Computed values

crystal, system, theory, remark, reaction entropy at 298 K and 1 bar [J/(mol K)], zero-point contribution to the reaction enthalpy [kJ/mol]
the gas-phase ligand exchange Zn(CH3)2 + AlH3 → ZnH(CH3) + AlH2(CH3), -, ωB97X-D3(BJ), -, 13.4, 1.2
the gas-phase addition OsO4 + Si2H6 → OsO2(SiH3O)2, -, ωB97X-D3(BJ), -, -132.9, 10.8
gas-phase abstraction Ni(acac)2 + H → Ni(CH3C(O)CHC(CH2)O)(acac) + H2, acac: acetylacetonate, ωB97X-D3(BJ), a ground state's spin is unsure, 15.8, -8.5
the gas-phase reaction Ru(cyclo[CHCHCHCHN])(EtCp) + Si(OH)(OSiH3)3 → Ru(EtCp)(OH) + Si(OSiH3)3(cyclo[NCHCHCHCH]), second reactant: a molecular model of a lone silanol; surface modeled: silica, ωB97X-D3(BJ), -, 17.8, -2.6
gas-phase reaction MoO2Br2 + SiF(OSiH3)3 → MoO2BrF + SiBr(OSiH3)3, second reactant: a molecular model of a fluoride; surface modeled: silica, ωB97X-D3(BJ), -, 15.3, -1.7
gas-phase protolysis Ir(EtCp)(cod) + HCl → Ir(cod)Cl + EtCpH, "EtCpH: 1-ethylcyclopentadiene, cod: 1,5-cyclooctadiene", ωB97X-D3(BJ), -, 61.8, 7.7
gas-phase abstraction Ni(tmeda)Cl2 + CH3 → Ni(CH3N(CH2)CH2CH2N(CH3)CH3)Cl2 + CH4, tmeda: tetramethylethylenediamine, ωB97X-D3(BJ), spin-contaminated, -8.7, 6.8
protolysis reaction TiCl₄(g) + (CH₃)₂NNH₂(g) → Ti(CH₃N(CH₃)NH)Cl₃(g) + HCl(g), -, ωB97X-D3(BJ), -, -18.0, -13.1
gas-phase reaction Al(CH3)3 + HOSiH2OSiH2OH → Al(OSiH2OSiH2OH)(CH3)2 + CH4, second reactant: a molecular model of a pair of neighbouring silanols; surface modeled: silica, ωB97X-D3(BJ), "the new group bends back onto the metal, which a surface may not allow", -64.1, 6.3
the gas-phase protolysis TiF4 + H2O2 → Ti(OOH)F3 + HF, -, ωB97X-D3(BJ), -, -4.4, -4.7
homogeneous gas reaction in which SiF₄ and AlH(CH₃)₂ swap ligands to yield SiHF₃ and Al(CH₃)₂F, -, ωB97X-D3(BJ), -, 17.6, 4.4
gas-phase reaction H2O + Si(OH)3(Si(OH)3) → SiH(OH)3 + Si(OH)4, "second reactant: a molecular model of an oxygen vacancy, which is an Si-Si bond; surface modeled: silica", ωB97X-D3(BJ), -, 19.8, 0.9